Computed values

Task: estimate the r2SCAN+D3(BJ) result for As_Se in Se [P3_121, trigonal] (substitution level 1/27) (remark: doubtful: it includes the strain energy of another functional's geometry).
Answer: substitution energy 0.49 eV

Task: estimate the GGA-PBEsol result for the (11-20) surface of NbVN2 [P3m1, trigonal] (t_film = 4.6 Å).
Answer: surface energy 1.55 J/m²

Task: estimate the GGA-PBE result for a neutral Ni vacancy (9-fold site) in Ni2Al5 [P63/mmc] (28-atom cell).
Answer: density of states within about 0.4 eV of the Fermi level 0.384 states/eV per atom

Task: estimate the GGA-PBE result for neutral V_Al in Ba2AlTaO6 [Fm-3m, cubic] (40-atom simulation cell) (remark: doubtful: the moment doesn't fit the electron count, so bands are partly filled on this k-mesh).
Answer: net spin moment of the cell 2.391 μB and largest spin moment on one atom 0.286 μB